First-principles data

crystal  space group  case  method  calculated band gap in LDA [eV]
hexagonal ScBe₃N₃  P6₃/mmc  compare: mixture  LDA  1.15
hexagonal Bi₂SnPt₃  P6₃/mmc  compare: mixture  LDA  0.00
trigonal Bi₁₄Au₁₄Ba₁₃  P-3  compare: mixture  LDA  0.00